Calculated properties

SevenNet-l3i5 (machine-learned potential) run on scandium niobium oxide (ScNb2O6) (space group P21/c), (001) facet, 11.3-Å-thick slab finished: surface energy = 0.77 J/m2